We ran rev-vdW-DF2 on the band of the rock of CH3 bonded to Al (mixed with the motion of the slab's own bonds; antisymmetric Al-O stretch of O bonded to two Al and C; the lower in wavenumber of 2 such; 6 modes per cell) at the reacting site after the step O-SiMe3* + [AlMe2(OiPr)]2 → O-Al2Me3(OiPr)2* + SiMe4 (earlier: SiMe3(NMe2) binds at O-H and loses NMe2 as HNMe2) on α-cristobalite SiO2(101) with a single-silanol density of 4.9 nm⁻² (simulation cell of 1.6 nm²) (remark: such values missed their lab check in r2SCAN+rVV10; the product may have lower forms; less sure, as it couples to atoms that were held) and found that its intensity-weighted mean harmonic frequency is 629 1/cm. We ran PBEsol on the band of the C-C stretch of CH bonded to two C (mixed with the bend of CH bonded to two C; the 2nd highest in wavenumber of 3 such; one mode per cell) at the reacting site after the step N-H* + SiPh(OMe)3 → N-SiPh(OMe)2* + MeOH on β-Si3N4(0001) with NH2 and NH coverages of 6.0 and 6.0 nm⁻² (simulation cell of 1.5 nm²) (remark: such values missed their lab check in r2SCAN+rVV10; the product may have lower forms) and found that its harmonic wavenumber is 1284 1/cm. When the band of the bend of OH bonded to two Al (mixed with the bend of CH bonded to two C and Ru; the highest in wavenumber of 3 such; one mode per cell) at the reacting site after the step Ru(chd)(CO)3 → Ru(chd)(CO)2* + CO (chd = 1,3-cyclohexadiene) on (0001)-oriented α-Al2O3 with a hydroxylated surface (15.3 bridging OH sites/nm²) (simulation cell of 1.4 nm²) is calculated with PBEsol (remark: such values missed their lab check in r2SCAN+rVV10; the product may have lower forms), the harmonic wavenumber is 915 1/cm. We ran r²SCAN on C on As's site in cubic BAs in F-43m (charge -1, Td symmetry, local vibrational mode: the 4th highest of 4, 3-fold degenerate, in a phonon gap) (remark: its lab check passed, but had no case like this) and found that its harmonic wavenumber is 429 1/cm and its harmonic frequency with ¹³C substituted for ¹²C at the defect C atom is 423 1/cm. We ran r²SCAN+rVV10 on a gain peak (mostly the scissor of NH2 bonded to two Mo) in the infrared difference spectrum (after less before, reacting groups only, field normal to the surface, 20 cm-1 line width) of the step N2H4 → NH2* + NH2* (N2H4 dissociates at its N-N bond) on clean Mo(110) surface (simulation cell of 1.1 nm²) (remark: such values missed their lab check in r2SCAN+rVV10; the product may have lower forms) and found that its harmonic wavenumber is 1535 1/cm. When the C_O–W_Hf pair in ordered Hf0.5Zr0.5O2 in Pc (polar orthorhombic phase, Hf and Zr in alternate (001) planes, charge -1, at a 3-fold site of O, C1 symmetry, local vibrational mode: the only one, mainly a stretch of W-C) is calculated with PBEsol at r²SCAN's lattice (remark: its lab check passed, but had no case like this), the harmonic wavenumber is 1000 1/cm. We ran HSE06 at r²SCAN's lattice on the N_O–W_In pair in bixbyite indium sesquioxide in Ia-3 (charge +2, C1 symmetry, local vibrational mode: the highest of 6, mainly a stretch of W-N) (remark: its lab check passed, but had no case like this) and found that its harmonic wavenumber is 947 1/cm. When the band of the symmetric Ru-C stretch of CH3 bonded to three Ru (2 modes per cell) at the reacting site before the step AlMe2* → AlMe* + Me* (earlier: AlMe3 monomer dissociates at its bond to Me) on clean Ru(0001) surface (simulation cell of 1.0 nm²) is calculated with r²SCAN+rVV10 (remark: such values missed their lab check in r2SCAN+rVV10; one Me had left the Al atom beforehand, which the equation doesn't show; other bonds also changed, which the equation doesn't show), the intensity-weighted mean harmonic frequency is 383 1/cm and the harmonic wavenumber with deuterium substituted for hydrogen is 360 1/cm.